wurtzite BeO (space group P63mc), Au migration by the interstitial mechanism, path: the lowest for long-range travel within one plane, charge +1
functional: r2SCAN
remark: a rival form or path lies close; it may have changed its form; not checked against measurements
E_m at -2% biaxial (001) in-plane strain: 1.213 eV